Calculations on Pb substituting for Mo (next to 9 Mo, 2 Ta and 3 Ti) in Ti3TaMo8 (Immm) (1 in 24) with r2SCAN+rVV10 yield a substitutional energy of 1.99 eV.